Computed values

- V0.25Mo0.75 (Im-3m), configurationally random alloy: DFT (r2SCAN) average NN distance d(V–V) 2.69 Å, average V–Mo nearest-neighbor distance 2.68 Å, average NN distance d(Mo–Mo) 2.70 Å